Computed values

## Al6Cu3Rh [P3m1, trigonal]
GGA-PBEsol results
ΔEf: -0.41 eV atom⁻¹

## HgMgTe2 [R3m, rhombohedral]
r²SCAN results
ΔEf: -0.62 eV atom⁻¹